When an orthorhombic (Pca2_1) Hf₀.₅Zr₀.₅O₂(001) ferroelectric capacitor with Ir(111) electrodes at zero bias (single-domain ordered-alloy film of 8 cation layers, abrupt interfaces, fcc-Ir coherently strained to the film, cubic fluorite as the polarization reference) is calculated with LDA on r2SCAN+rVV10 geometries (remark: the same calculation in HSE06 missed its lab check; the electrode is strained by up to 6.7%), the depth of the valence-band maximum below the electrode Fermi level (P toward the interface) is 1.26 eV.
We ran HSE06 band edges on the r2SCAN+rVV10 line-up on a short-circuited NbN(111)/HfO₂(001)/NbN(111) capacitor with a polar Pca2_1 film and N-terminated electrodes (8-cation-layer film, NaCl-type NbN coherently strained to it, single domain, atomically abrupt interfaces, cubic fluorite as the polarization reference) (remark: this method missed its lab check; an electrode reconstructed) and found that its depth of the valence-band maximum below the electrode Fermi level (P toward the interface) is 1.45 eV.